Simulation summary

According to PET-OMat-S+D3(BJ) (machine-learned potential), MgGeSb2 [Pna21] (-0.5% biaxial strain in the (001) plane) has an energy relative to the unstrained cell of 0.386 meV/atom and a mean in-plane stress, positive in tension of -0.401 GPa.
At the DFT (LDA) level, BiScO3 [R32] shows a mean electron mass of 2.49 electron masses.
According to rSCAN, Sr2NiWO6 [I4/m] has a net moment of 0.20 μB per atom.
According to PW91, Ga5VTi [Pmc21] (remark: doubtful: it includes the strain energy of another functional's geometry) has an energy of formation of -0.29 eV per atom.
According to PET-OMat-S (machine-learned potential), an isolated sheet of germanium selenide (GeSe) (biaxially strained in plane by -3%) (remark: doubtful: it relaxed to a cell whose proportions differ from the given one's by over 8%) has an energy relative to the unstrained cell of 13.55 meV/atom and a mean in-plane stress, positive in tension of -1.864 N/m.
At the DFT (PBEsol) level, MoLaKO4 [P4/nmm] shows an energy of formation of -2.42 eV per atom.
At the LAK level, ordered Mg0.6Cd0.4O [I4/mmm] (under biaxial strain of -1.2% in the (100) plane) (remark: doubtful) shows a hole mass (harmonic mean over directions) of 0.717 m_e.
According to BLYP, PbCdSSe [R3m] has an energy of formation of -0.66 eV per atom.
At the PET-OMat-S (machine-learned potential) level, Co3IrSi4 [R3] shows an energy of formation of -0.59 eV per atom.
According to DFT (PBE), Al2CuTi [Imm2] has a density of states within about 0.2 eV of the Fermi level of 0.877 states/eV per atom and a mean Fermi velocity of 3.288 10⁵ m/s.
According to MACE-MPA-0 (machine-learned potential), SnGa4O8 [C2/m] has an energy of formation of -1.97 eV per atom.
At the MACE-MPA-0 (machine-learned potential) level, MnAs [F-43m] shows an energy relative to the Pnma structure of 437.9 meV/atom.
According to DFT (r2SCAN), SnGeO4 [P321] has a volume of 20.5 Å³ per atom.
At the PET-OMat-S (machine-learned potential) level, MnSr2TeO6 [C2/m] shows a volume of 13.5 Å³ per atom.
At the PET-OMAD-S (machine-learned potential) level, GaCuSSe [Aem2] shows a bulk modulus of 72 GPa.
At the DFT (PBE) level, Sn3Ge5 [Pm] shows a volume of 28.7 Å³ per atom.
At the DFT (r2SCAN) level, ordered In0.25Al0.5Ga0.25As0.75Sb0.25 [Cm] (ordered Cm structure with 46% unlike-atom pairs) shows a theoretical band gap of 0.63 eV.
According to PET-OMat-S (machine-learned potential), InAl3Sb4 [R3m] has a volume of 31.7 Å³ per atom.
At the DFT (PBE) level, Nb3ZrC4 [R-3m] shows a density of states within about 0.2 eV of the Fermi level of 0.326 states/eV per atom.
According to PET-MAD-S 1.6 (machine-learned potential), ZrMoC2 [P4/mmm] has a volume of 11.5 Å³ per atom.
At the WC level, AlFeLa2O6 [P4/mmm] (remark: doubtful) shows a net moment of 0.25 μB per atom.
As measured, unstrained WO3 (P21/c) has a smallest direct gap of 3.5 eV (direct optical gap, photoelectrochemical). According to DFT (PBEsol), tungsten trioxide (WO3) [P4/nmm] (under biaxial strain of -0.5% in the (100) plane) has a theoretical smallest direct gap of 0.544 eV.
According to DFT (PBE), MnFeNi6 [P4/mmm] has a density of states within about 0.2 eV of the Fermi level of 0.722 states/eV per atom, a spin polarisation near the Fermi level of -33.68 % and a largest spin moment on one atom of 3.159 μB.
According to DFT (LDA), W2HfTaN4 [Pmm2] (ordered Pmm2 structure with 44% unlike-atom pairs) has a volume of 10.3 Å³ per atom.
At the DFT (PBEsol) level, CrB [Cmcm] (+0.8% biaxial strain in the (001) plane) shows a density of states within about 0.2 eV of the Fermi level of 0.686 states/eV per atom, a mean Fermi velocity of 3.336 10⁵ m/s, an energy relative to the unstrained cell of 2.143 meV/atom and a mean in-plane stress, positive in tension of 5.246 GPa.
According to vdW-DF2, Zn4PbSe5 [I4/mmm] has a volume of 24.4 Å³ per atom.
Experimentally, BeS (cubic, F-43m) has a density of 2.36 g/cm³ (298 K). At the DFT (PBEsol) level, wurtzite beryllium sulfide shows a density of 2.408 g/cm³, a mean distance to the nearest neighbour of 2.093 Å, a lattice constant a of 3.411 Å, a lattice constant c of 5.623 Å and a shortest distance from Be to another atom of 2.093 Å.
At the DFT (PBEsol) level, RuWSi [P-62m] shows a lattice constant a of 6.120 Å, a lattice constant c of 3.834 Å, a density of 12.54 g/cm³ and a mean distance to the nearest neighbour of 2.430 Å.
At the DFT (r2SCAN) level, Mn2K2Si2O7 [P-31m] shows a largest spin moment on one atom of 4.550 μB.
Experimentally, unstrained BaTiO3 (tetragonal, P4mm) has a band gap of 3.3 eV. According to GW (G0W0 from PBE), BaTiO3 [Pm] (+1.5% biaxial strain in the (001) plane) has a theoretical band gap of 3.17 eV.
At the DFT (PBE) level, LiGeNbO5 [Pnma] (-1% [100] uniaxial strain) (remark: doubtful) shows a hole mass (harmonic mean over directions) of 2.586 m_e.
According to DFT (r2SCAN), GaScO3 [P63/mmc] has an energy of formation of -2.97 eV per atom.